Computed values

wurtzite AlN (P63mc), W on Al's site, charge -1, spin 2, about Cs symmetry, nucleus: W with 4 N at 2.03 to 2.17 Å, part of the defect and with the most spin by DD-PBE0 on HSE06 geometries (remark: transition-metal guests' couplings missed their lab check; sensitive to the k-mesh; much of the isotropic part may be the PAW potential's error; the PAW potential made test molecules' isotropic parts too large; the orbital term is left out, and may be large; the isotropic part lacks core polarization) -> isotropic component of the ¹⁸³W hyperfine interaction -33.2 MHz
cubic diamond (C), substitutional W impurity, charge 0, spin 1, about Td symmetry, nucleus: W with 12 C at 1.86 to 2.59 Å, part of the defect and with the most spin by PBEsol on HSE06 geometries (remark: transition-metal guests' couplings missed their lab check; much of the isotropic part may be the PAW potential's error; the PAW potential made test molecules' isotropic parts too large; the orbital term is left out, and may be large; the isotropic part lacks core polarization) -> isotropic component of the ¹⁸³W hyperfine interaction -47.6 MHz
zinc-blende GaAs (F-43m), W on Ga's site, charge +1, spin 1, about Td symmetry, nucleus: W with 4 As at 2.46 Å, part of the defect and with the most spin by DD-PBE0 on HSE06 geometries (remark: transition-metal guests' couplings missed their lab check; much of the isotropic part may be the PAW potential's error; the PAW potential made test molecules' isotropic parts too large; the orbital term is left out, and may be large; the isotropic part lacks core polarization) -> isotropic component of the ¹⁸³W hyperfine interaction -55.0 MHz
ordered Hf0.5Zr0.5O2 (#7), W replacing Hf adjacent to interstitial H, polar orthorhombic phase, Hf and Zr in alternate (001) planes, charge 0, spin 1/2, about C1 symmetry, nucleus: W with 1 H at 1.65 Å and 7 O at 2.05 to 2.22 Å, part of the defect and with the most spin by PBEsol on HSE06 geometries (remark: transition-metal guests' couplings missed their lab check; much of the isotropic part may be the PAW potential's error; the PAW potential made test molecules' isotropic parts too large; the orbital term is left out, and may be large; the isotropic part lacks core polarization) -> isotropic component of the ¹⁸³W hyperfine interaction -136 MHz